DFT (r2SCAN) gives the (0 0 1) surface of monoclinic Pd₅S₂ in No. 15 (8.0 Å slab) a nearest-neighbor distance averaged over all atoms of 2.283 Å, a separation of the film's two opposite outermost atomic planes of 7.538 Å and a shortest interatomic distance d_min of 2.207 Å.

DFT (r2SCAN) predicts that the (0001) surface of trigonal PdRhIr in No. 164 (13.3 Å slab) has a nearest-neighbor distance averaged over all atoms of 2.683 Å, a separation of the film's two opposite outermost atomic planes of 11.03 Å and a shortest interatomic distance d_min of 2.665 Å.

DFT (r2SCAN) gives the (101̄0) surface of hexagonal AlPdLu in No. 189 (12.4 Å slab) a nearest-neighbor distance averaged over all atoms of 2.699 Å, a separation of the film's two opposite outermost atomic planes of 11.05 Å and a shortest interatomic distance d_min of 2.580 Å.

DFT (r2SCAN) predicts that the (1 0 0) surface of monoclinic Pd₈Fe₂Cr in No. 12 (13.2 Å slab) (remark: not the ground state) has a nearest-neighbor distance averaged over all atoms of 2.585 Å, a separation of the film's two opposite outermost atomic planes of 11.92 Å and a shortest interatomic distance d_min of 2.445 Å.

DFT-PBEsol gives a (001) film of ZrAuAl2 (about 13 Å thick (on the ordered crystal's own axes), with Sn for the outermost Al) a nearest-neighbor distance averaged over all atoms of 2.675 Å, a vertical distance between the top and bottom atoms of 13.07 Å and a d_NN between a substituted site and the rest of the film of 2.778 Å.

DFT (r2SCAN) gives the (1 1 0) surface of monoclinic NbTi₂C in No. 12 (10.3 Å slab) a nearest-neighbor distance averaged over all atoms of 2.185 Å, a separation of the film's two opposite outermost atomic planes of 9.541 Å and a shortest interatomic distance d_min of 2.020 Å.

DFT-PBEsol predicts that a (100) film of Pd2Au3In2 (about 9 Å thick (on the ordered crystal's own axes), with Cu for the outermost Pd) has a nearest-neighbor distance averaged over all atoms of 2.637 Å, a vertical distance between the top and bottom atoms of 6.527 Å and a d_NN between a substituted site and the rest of the film of 2.508 Å.

DFT (r2SCAN) predicts that the (1 0 0) surface of tetragonal CuNi₂Zr in No. 139 (5.7 Å slab) has a nearest-neighbor distance averaged over all atoms of 2.530 Å, a separation of the film's two opposite outermost atomic planes of 4.113 Å and a shortest interatomic distance d_min of 2.425 Å.

DFT (r2SCAN) predicts that the (0 0 1) surface of monoclinic AlAg in No. 11 (13.3 Å slab) has a nearest-neighbor distance averaged over all atoms of 2.678 Å, a separation of the film's two opposite outermost atomic planes of 11.60 Å and a shortest interatomic distance d_min of 2.614 Å.

DFT (r2SCAN) predicts that the (1 1 0) surface of orthorhombic Ag₂CaTeSe₄ in No. 74 (8.5 Å slab) has a nearest-neighbor distance averaged over all atoms of 2.690 Å, a separation of the film's two opposite outermost atomic planes of 6.229 Å and a shortest interatomic distance d_min of 2.556 Å.

hybrid DFT (HSE06) gives the (112̄0) surface of trigonal Ti₂HfSiC₄ in No. 156 (6.7 Å slab) a nearest-neighbor distance averaged over all atoms of 1.930 Å, a separation of the film's two opposite outermost atomic planes of 5.258 Å and a shortest interatomic distance d_min of 1.786 Å.

DFT-PBEsol gives the (112̄0) surface of rhombohedral Ni₃Pd₃Co in No. 160 (6.5 Å slab) a nearest-neighbor distance averaged over all atoms of 2.425 Å, a separation of the film's two opposite outermost atomic planes of 5.440 Å and a shortest interatomic distance d_min of 2.275 Å.